## Cr2Hf2C3 (R3m)
DFT (r2SCAN) results
remark: doubtful
VRH shear modulus G: 117.6 GPa
Young's modulus E in the Hill approximation: 291.7 GPa
C11: 395.2 GPa
C12: 108.3 GPa
C13: 106.8 GPa
C33: 271.8 GPa

## monoclinic Co<sub>3</sub>Ag<sub>2</sub>Al (C2/m)
SevenNet-0 (machine-learned potential) results
VRH shear modulus G: 31.06 GPa
Young's modulus E in the Hill approximation: 86.94 GPa
ν<sub>VRH</sub>: 0.400
longitudinal sound velocity v<sub>l</sub> (polycrystalline): 4.637 km/s
polycrystalline transverse sound velocity: 1.896 km/s
θ<sub>D</sub>^el: 268.8 K

## orthorhombic Ga<sub>4</sub>SnSb<sub>2</sub>Te (Fmm2)
DFT (PBEsol) results
VRH shear modulus G: 26.41 GPa
Young's modulus E in the Hill approximation: 66.59 GPa
ν<sub>VRH</sub>: 0.261
longitudinal sound velocity v<sub>l</sub> (polycrystalline): 3.856 km/s
polycrystalline transverse sound velocity: 2.194 km/s
θ<sub>D</sub>^el: 236.1 K

## orthorhombic K<sub>2</sub>Ni<sub>4</sub>Te<sub>3</sub>Se (Amm2)
SevenNet-0 (machine-learned potential) results
VRH shear modulus G: 7.00 GPa
Young's modulus E in the Hill approximation: 19.18 GPa
highest zone-center phonon frequency of the computed cell: 272.9 1/cm
ν<sub>VRH</sub>: 0.371
longitudinal sound velocity v<sub>l</sub> (polycrystalline): 2.566 km/s
polycrystalline transverse sound velocity: 1.162 km/s